Simulation summary

Compound & Symmetry & Case & Theory & Remark & Isotropic component of the ⁹¹Zr hyperfine tensor [MHz] \\
\hline
zircon (ZrSiO$_{4}$) & - & oxygen–silicon divacancy, charge -3, spin 1/2, about Cs symmetry, nucleus: Zr with 7 O at 2.14 to 2.30 Å, with the most spin & DD-PBE0 on HSE06 geometries & hardly checked against measurements for such a metal; much of the isotropic part may be the PAW potential's error; the isotropic part is numerically unsure by about 3 MHz; the orbital term is left out, and may be large; the isotropic part lacks core polarization & -71.6 \\
HZO & Pc & complex of Ga on the Hf site and interstitial H, polar orthorhombic phase, Hf and Zr in alternate (001) planes, charge -1, spin 1/2, about C1 symmetry, nucleus: Zr with 7 O at 2.03 to 2.28 Å, 3.28 Å from the atom with the most spin & PBEsol on HSE06 geometries & this charge is never the stable one; the isotropic part is numerically unsure by about 3 MHz; the isotropic part lacks core polarization & -4.00 \\
m-zirconia & - & Ca on the Zr site, charge -1, spin 1/2, about C1 symmetry, nucleus: Zr with 7 O at 2.04 to 2.24 Å, 2.12 Å from the atom with the most spin & DD-PBE0 on HSE06 geometries & this charge is never the stable one; the isotropic part is numerically unsure by about 3 MHz; the isotropic part lacks core polarization & 11.4 \\